When a Zn atom (bonded to 4 O; 2.36 Å from the defect) at interstitial H (charge -1; as H on metal; nearest metals Ga at 1.6 Å, Zn at 2.4 Å, Ga at 3.3 Å, Zn at 3.4 Å and Zn at 3.5 Å) in InGaZnO₄ (amorphous, low density, 4.75 g/cm³) is calculated with r2SCAN (remark: not checked against measurements; a learned potential made the glass; usually not the lowest form at this charge; without the cell's charged background, about 0.2 eV higher per unit of positive charge; with the core hole its sign may differ), the Zn 1s BE shift (initial state only) vs. mean Zn BE of the defect-free film is 0.48 eV and the initial-state ΔBE(Zn 1s) vs. the same atom without the defect is -0.05 eV.